Simulation summary

Ba3Nb6Si4O26 (space group P-62m) by HSE06 → calculated band gap 3.87 eV
Rb$_{2}$CdGeS$_{4}$ (space group #29) by HSE06 → calculated band gap 3.35 eV